Simulation summary

When thenardite (sodium sulfate) [Fddd, no. 70] is calculated with r2SCAN meta-GGA, the quadrupole coupling size (S) is 0.577 MHz, the highest NQR line (S) is 0.295 MHz, the field gradient Vzz (O) is 13.5 ×10²¹ V/m², the field gradient's asymmetry (O) is 0.10, the quadrupole coupling size (O) is 8.38 MHz and the highest NQR line (O) is 2.51 MHz.